Task: estimate the GGA-PBE result for monoclinic PtVTe4 [P2/m, No. 10] (+1.5% uniaxial strain along [001]).
Answer: density of states N(E) averaged over approximately EF ± 0.2 eV 0.561 states/eV per atom, spin polarization P close to the Fermi level 43.69 % and maximum site-projected spin moment 1.546 μB